Calculated properties

With HSE06 on r2SCAN geometries, we obtain for a Zn atom (bonded to 3 O and 1 H; to 4 O without the defect; 1.88 Å from the defect) at an O vacancy holding one H (charge -1; as H on metal; the missing O was bonded to 1 In, 1 Ga and 1 Zn; nearest metals Ga at 1.8 Å, Zn at 2.1 Å, In at 2.7 Å, In at 3.0 Å and Zn at 3.0 Å) in amorphous multicomponent oxide with In, Ga and Zn cations in a mole ratio of 5:1:6 (remark: such values missed their lab check; a learned potential made the glass; it may ionize in a larger cell; metals trap two of the electrons, and in HSE06 such forms are almost never as stable as charge +1; includes a lasting rearrangement of the glass) a quadrupole coupling C_Q of ⁶⁷Zn of 25.3 MHz.

Calculations on a free-standing HfO2 slab (parent phase: monoclinic P21/c, orientation: (010), cation layers: 6) (with 3 H2O taken up on each face per 26 Å² cell) with one-shot HSE06 on r2SCAN+rVV10 orbitals and geometries (remark: not checked against measurements) yield an energy relative to the bulk monoclinic (P21/c) phase and free H2O at 0 K of -112.3 meV per cation.

With harmonic transition-state theory on rev-vdW-DF2, we obtain for the reaction IrF* → Ir* + F* on Ir(211) precovered with 7.3 CO per nm² (1.09 nm² cell) (remark: this method missed its lab check on clean surfaces' barriers; the layer rearranges into a lower form than its reference; the layer has a lower arrangement that the search missed) a log10 of the backward rate constant in s⁻¹ (300 °C, per site at unit coverages) of 10.8.

With r2SCAN+rVV10, we obtain for KTaO3 (perovskite) ((001) film at +1% biaxial strain, space group Amm2) (remark: not checked against measurements) a share of O in the valence band edge of 1, a share of Ta in the conduction band edge of 0.93 and a share of O in the conduction band edge of 0.05.

Calculations on rearranged bare β-Ga2O3(010) after hydrogen adsorption to a coverage of 7.3 nm⁻² (1.37 nm² cell) with RPBE//r2SCAN+rVV10 (remark: a rebuilt layer, which a real surface needn't reach) yield a shift of the vacuum level from the unmodified surface (against the potential deep in the slab) of -1.52 eV.

With optB88-vdW//r2SCAN+rVV10, we obtain for the reaction O-H* + Ti(NMe2)4 → O-Ti(NMe2)3* + HNMe2 (Ti(NMe2)4 = tetrakis(dimethylamido)titanium) at a full inhibitor layer of butanethiol (bound by BuSH + OH* → C4H9S* + H2O; 2.7 per nm²) on a-TiO2 with an OH site density of 4.1 sites/nm² (1.46 nm² cell) (remark: not checked against measurements; a surface atom is drawn up, over an unknown barrier; one patch of a glass that a learned potential made) a reaction energy (from the separated reactants to the adsorbed products) of -1.63 eV.

With DD-RSH-CAM, we obtain for the point defect Fe_i in Ge1 Si3 [P-4m2, no. 115] (an ordered alloy) (remark: a lower state may be missing; a charge may not be stable; a further charge may be stable; this method missed its lab check) a highest stable charge of 2 e.

With PBEsol ΔSCF on r2SCAN+rVV10 geometries, we obtain for a Cl atom (bonded to Si, and to Al of the surface) of intact adsorbed SiHCl3 on bare α-Al2O3(0001) (coverage 0.73 per nm²) (remark: its lab check passed, but had no case like this; at best metastable, as a reacted form is lower; a bond of the surface opens) a core-level Cl 2p3/2 binding energy (from the vacuum level of the adsorbate-free surface, calibrated to one measured line) of 204.94 eV.

With r2SCAN+rVV10//rev-vdW-DF2, we obtain for the surface reaction ScCp2Cl(ads) + AlI3(ads) → ScCp2(ads) + AlClI3(ads) on Al/Sc-terminated Al3Sc(111) (remark: the same calculation in rev-vdW-DF2 missed its lab check; further bonds break past the saddle) an activation barrier from the separately adsorbed reactants of 0.86 eV.

With harmonic transition-state theory on r2SCAN+rVV10//rev-vdW-DF2, we obtain for H atom transfer from adsorbed Ru(C2H5)Cl(CO)3 to the Al-terminated RuAl(100) surface, leaving Ru(C2H4)Cl(CO)3* (remark: the same calculation in rev-vdW-DF2 missed its lab check on barriers) a log10 of the forward rate constant in s⁻¹ (200 °C) of -2.5, a log10 of the forward rate constant in s⁻¹ (300 °C) of 0.1, a log10 of the forward rate constant in s⁻¹ (400 °C) of 1.9 and a log10 of the backward rate constant in s⁻¹ (300 °C, per site at unit coverages) of 5.0.

With PBEsol (partly with r2SCAN force constants) + T-matrix and Boltzmann transport, we obtain for Au on Zn's site in wurtzite ZnO [P63mc] (charge -1, Au relaxed off the site, no free-carrier scattering, 1e20 defects/cm³) (remark: the same calculation in r2SCAN missed its lab check on dopants that give free carriers; the defect's scattering is probably a little low) a lattice thermal conductivity at 300 K (perpendicular to c) of 21.2 W/(m K) and a lattice thermal conductivity at 300 K (along c) of 25.6 W/(m K).

Calculations on gaseous HfI4 (name: hafnium tetraiodide) with CCSD(T)//ωB97X-D3(BJ) (remark: not checked against measurements) yield a vertical ionization energy of 9.46 eV, an adiabatic ionization energy of 9.36 eV and an adiabatic electron affinity of 1.55 eV.

Calculations on CHNCH2CH2N on the mixed aluminum/nickel-terminated NiAl (110) surface with optB88-vdW//rev-vdW-DF2 (remark: the same calculation in rev-vdW-DF2 missed its lab check) yield a formation energy (against CH4(g), NH3(g) and H2(g)) of 3.26 eV.

With a collision-limit estimate on ωB97M-V//PBE0-D3(BJ) with Lindemann falloff, we obtain for the gas-phase reaction CH3I → CH3 + I (remark: not checked against measurements) a log10 of an upper bound on the rate constant in s⁻¹ (300 °C, in 100 Pa of N2) of -8.7.

With r2SCAN+rVV10, we obtain for tetragonal (P4mm) BaTiO3(001) sandwiched between short-circuited V(001) electrodes (16 cation planes thick, ending in TiO2 below and BaO above, bcc V strained to fit the film, abrupt single-domain model, polarized away from the top interface, reached by spontaneous reversal from the opposite polarity, planes counted from the interface that the polarization points away from) (remark: not checked against measurements; the electrode is strained by up to 5.9%) a mean cation Bader charge in cation plane 7 of 1.56 e, a mean cation Bader charge in cation plane 8 of 2.28 e, a mean cation Bader charge in cation plane 9 of 1.56 e, a mean cation Bader charge in cation plane 10 of 2.28 e, a mean cation Bader charge in cation plane 11 of 1.56 e and a mean cation Bader charge in cation plane 12 of 2.28 e.

With r2SCAN-D4//ωB97X-D3(BJ), we obtain for the gas-phase dissociative ionization e⁻ + ZrCpF → ZrF⁺ + Cp + 2 e⁻ (remark: not checked against measurements) a thermochemical threshold energy at 0 K of 11.31 eV.